Simulation summary

- (101̄0)-oriented AuSn₂Sb surface (R3̄m), slab thickness = 7.3 Å: HSEsol (remark: doubtful: it includes the strain energy of another functional's geometry) surface energy 0.42 J/m²
- (010)-oriented BaIn₂Ga surface (Amm2), slab thickness = 7.6 Å: HSEsol (remark: doubtful: it includes the strain energy of another functional's geometry) surface energy 0.61 J/m²
- (110)-oriented PtCu₂Al surface (F4̄3m), slab thickness = 8.4 Å: r2SCAN+SOC (remark: doubtful: it includes the strain energy of another functional's geometry) surface energy 1.54 J/m²
- (112̄0)-oriented KScSeTe surface (R3m), slab thickness = 4.1 Å: AM05 (remark: doubtful: it includes the strain energy of another functional's geometry) surface energy 0.27 J/m²
- (010)-oriented SrCuInSe₃ surface (P2₁/m), slab thickness = 8.1 Å: PBEsol+D3(BJ) (remark: doubtful: it includes the strain energy of another functional's geometry) surface energy 0.78 J/m²
- (112̄0)-oriented AlB2-type uranium diboride surface, slab thickness = 10.7 Å: PET-OMat-S (machine-learned potential) surface energy 2.56 J/m²
- (100)-oriented MoRu surface (C2), slab thickness = 3.5 Å: vdW-DF-cx (remark: doubtful: it includes the strain energy of another functional's geometry) surface energy 3.34 J/m²
- ScZrN2 (R-3m), (11-20) surface, 6.4 Å film: DFT (r2SCAN) surface energy 3.00 J/m²
- ZrCuGeAs (P4/nmm), (100) surface, 5.5 Å film: hybrid DFT (HSE06) (remark: doubtful: it includes the strain energy of another functional's geometry) surface energy 1.78 J/m²
- (112̄0)-oriented TiVMo₂N₄ surface (P6̄m2), slab thickness = 7.0 Å: HSE12 (remark: doubtful: it includes the strain energy of another functional's geometry) surface energy 2.87 J/m²
- (101̄0)-oriented Ti₃Mo₃Ge₂Si surface (P6̄2m), slab thickness = 12.0 Å: DFT-PBEsol surface energy 2.29 J/m²
- (001)-oriented HfPd₄Au₄ surface (I4/mmm), slab thickness = 7.8 Å: BEEF-vdW (remark: doubtful: it includes the strain energy of another functional's geometry) surface energy 1.44 J/m²
- Pd5Ni2 (I4/mmm), (100) surface, 4.0 Å film: DFT (LDA) (remark: doubtful: it includes the strain energy of another functional's geometry) surface energy 2.47 J/m²
- (100)-oriented layered perovskite distrontium ruthenate surface (I4/mmm), slab thickness = 3.8 Å: DFT (r2SCAN) surface energy 1.00 J/m²
- (112̄0)-oriented RbBrF₂ surface (R3̄m), slab thickness = 6.8 Å: optB88-vdW (remark: doubtful: it includes the strain energy of another functional's geometry) surface energy 0.23 J/m²
- (110)-oriented RbAgC₂ surface (P4/mmm), slab thickness = 18.9 Å: HISS (remark: doubtful: it includes the strain energy of another functional's geometry) surface energy 0.14 J/m²
- (110)-oriented Ca₂ScPd₃ surface (P4/mmm), slab thickness = 9.5 Å: PET-OMAD-S (machine-learned potential) surface energy 0.81 J/m²
- HfPd4In3 (I4/mmm), (100) surface, 6.9 Å film: hybrid DFT (HSE06) (remark: doubtful: it includes the strain energy of another functional's geometry) surface energy 1.13 J/m²
- (110)-oriented Au₃Sn₂Bi₂ surface (C2/m), slab thickness = 4.0 Å: HISS (remark: doubtful: it includes the strain energy of another functional's geometry) surface energy 0.43 J/m²
- Ti4VGe3 (I4/mcm), (101) surface, 8.8 Å film: hybrid DFT (HSE06) (remark: doubtful: it includes the strain energy of another functional's geometry) surface energy 2.06 J/m²
- HfZrNb2Si2 (I4mm), (100) surface, 3.8 Å film: vdW-DF3-opt1 (remark: doubtful: it includes the strain energy of another functional's geometry) surface energy 2.53 J/m²
- (100)-oriented Mg₂Cd₃STe₄ surface (Imm2), slab thickness = 9.0 Å: hybrid DFT (HSE06) surface energy 0.27 J/m²
- (100)-oriented SrAu₂ZnSn surface (I4̄m2), slab thickness = 4.4 Å: r2SCAN+SOC (remark: doubtful: it includes the strain energy of another functional's geometry) surface energy 0.85 J/m²
- (001)-oriented NbGa surface (I4₁/amd), slab thickness = 14.8 Å: DFT (LDA) (remark: doubtful: it includes the strain energy of another functional's geometry) surface energy 2.42 J/m²